Computed values

GGA-PBEsol run on WV8 [I4/mmm, #139], (101) surface plane, slab thickness = 11.3 Å finished: electronic DOS in a window of about ±0.2 eV centered on the Fermi energy = 1.311 states/eV per atom
HSE run on NbZr2HfN4 [R-3m, #166], (11-20) surface plane, slab thickness = 6.4 Å finished: electronic DOS in a window of about ±0.2 eV centered on the Fermi energy = 0.290 states/eV per atom
HSEsol run on Mo2WNb3 [Cmmm, #65] finished: electronic DOS in a window of about ±0.2 eV centered on the Fermi energy = 0.549 states/eV per atom
LDA run on Pd2PtLa2 [Immm, #71] finished: electronic DOS in a window of about ±0.2 eV centered on the Fermi energy = 0.579 states/eV per atom
GGA-PBEsol run on NbRh3 [Pm-3m], (111) surface, 4.4 Å film finished: electronic DOS in a window of about ±0.2 eV centered on the Fermi energy = 1.137 states/eV per atom
optPBE-vdW run on CuAg7 [Cmmm, #65] finished: electronic DOS in a window of about ±0.2 eV centered on the Fermi energy = 0.245 states/eV per atom
rev-vdW-DF2 run on Ga2PtMg6 [P-62m, #189] (remark: doubtful) finished: electronic DOS in a window of about ±0.2 eV centered on the Fermi energy = 0.329 states/eV per atom
HISS run on Sn2NbS4Se2 [C2/m, #12], two-dimensional crystal, 1-layer-thick film finished: electronic DOS in a window of about ±0.2 eV centered on the Fermi energy = 0.161 states/eV per atom
GGA-PBEsol run on MoTa5 [Cmmm, #65], (010) surface plane, slab thickness = 20.8 Å finished: electronic DOS in a window of about ±0.2 eV centered on the Fermi energy = 1.149 states/eV per atom
HSE12 run on MnFe2Co8Ni [Cmm2], (010) surface, 5.2 Å film finished: electronic DOS in a window of about ±0.2 eV centered on the Fermi energy = 0.200 states/eV per atom, spin polarization near E_F = 20.06 %, maximum local spin moment = 3.829 μB
v2-sregTM run on PdRhScMg, thin (110)-oriented layer, with a thickness of about 11 Å finished: electronic DOS in a window of about ±0.2 eV centered on the Fermi energy = 0.482 states/eV per atom
r²SCAN run on In2TaTi [P4/mmm, #123] finished: electronic DOS in a window of about ±0.2 eV centered on the Fermi energy = 0.540 states/eV per atom, average Fermi velocity = 4.194 10⁵ m/s
HISS run on Sr2Ir2Sn [C2/c], (100) surface, 9.9 Å film finished: electronic DOS in a window of about ±0.2 eV centered on the Fermi energy = 0.492 states/eV per atom
r²SCAN run on MoTiSi4 [C2/m, #12], (100) surface plane, slab thickness = 13.5 Å finished: electronic DOS in a window of about ±0.2 eV centered on the Fermi energy = 0.493 states/eV per atom
GGA-PBEsol run on Mg4Ca3 [I4/mmm, #139], (101) surface plane, slab thickness = 3.7 Å finished: electronic DOS in a window of about ±0.2 eV centered on the Fermi energy = 1.065 states/eV per atom
GGA-PBEsol run on Ga2IrBa [R-3m, #166] finished: electronic DOS in a window of about ±0.2 eV centered on the Fermi energy = 0.705 states/eV per atom, average Fermi velocity = 5.191 10⁵ m/s, G_Hill = 30.02 GPa, Hill-averaged Young's modulus = 79.26 GPa, second-order elastic constant C11 = 156.1 GPa, second-order elastic constant C12 = 69.82 GPa
GGA-PBEsol run on NiLa2S [Cmcm, #63] finished: electronic DOS in a window of about ±0.2 eV centered on the Fermi energy = 0.740 states/eV per atom, G_Hill = 26.14 GPa, Hill-averaged Young's modulus = 68.97 GPa, Poisson's ratio (Hill) = 0.319, aggregate compressional wave velocity V_P = 3.909 km/s, isotropic aggregate V_S = 2.015 km/s
rev-vdW-DF2 run on NiTaHf2 [P4/mmm, #123] finished: electronic DOS in a window of about ±0.2 eV centered on the Fermi energy = 0.756 states/eV per atom, average Fermi velocity = 3.146 10⁵ m/s
LDA run on TiTe2 [R-3m, #166] finished: electronic DOS in a window of about ±0.2 eV centered on the Fermi energy = 0.520 states/eV per atom, average Fermi velocity = 3.947 10⁵ m/s
HSE run on InZn2AuLa [I-4m2, #119], (100) surface plane, slab thickness = 4.4 Å (remark: doubtful) finished: electronic DOS in a window of about ±0.2 eV centered on the Fermi energy = 0.482 states/eV per atom
r2SCAN+D3(BJ)-ATM run on Y3Sb2Te [P-3m1, #164], (11-20) surface plane, slab thickness = 8.6 Å finished: electronic DOS in a window of about ±0.2 eV centered on the Fermi energy = 0.502 states/eV per atom
LDA run on Ag3Te2 [P-421m, #113] finished: electronic DOS in a window of about ±0.2 eV centered on the Fermi energy = 0.723 states/eV per atom
GGA-PBEsol run on Mo3W5 [R32, #155], (10-10) surface plane, slab thickness = 10.2 Å finished: electronic DOS in a window of about ±0.2 eV centered on the Fermi energy = 0.869 states/eV per atom
HSEsol run on GaAg3Pd4 [I4/mmm, #139], (100) surface plane, slab thickness = 4.2 Å finished: electronic DOS in a window of about ±0.2 eV centered on the Fermi energy = 0.112 states/eV per atom